- Mo [Im3̄m], cleavage fracture on a (100) plane decorated with Pb_Mo substitutional defects, 2.52 Pb atoms/nm² (1 per 4 primitive surface cells), charge-neutral supercell, cleaved between atomic layers 1.58 Å apart: RPBE on rescaled r2SCAN geometries (remark: not checked against measurements; may be of another magnetic state) relaxed work of separation (both faces together) 4.29 J/m²
- Cu [Fm3̄m], cleavage fracture on a (100) plane decorated with P_Cu substitutional defects, 3.92 P atoms/nm² (1 per 4 primitive surface cells), charge-neutral supercell, cleaved between atomic layers 1.79 Å apart: r²SCAN (remark: not checked against measurements) relaxed work of separation (both faces together) 2.94 J/m²